{"compound": "VW2CN2", "space_group": "Amm2", "method": "GGA-PBEsol", "electronic DOS in a window of about ±0.2 eV centered on the Fermi energy [states/eV per atom]": 0.346, "arithmetic mean of the Voigt and Reuss shear moduli [GPa]": 250.6, "Young's modulus E in the Hill approximation [GPa]": 616.8, "unscreened plasma energy averaged over polarisation directions [eV]": 4.377, "ρ × λ (directional average) [10⁻¹⁶ Ω m²]": 11.94, "Poisson's ratio (Voigt–Reuss–Hill average)": 0.231}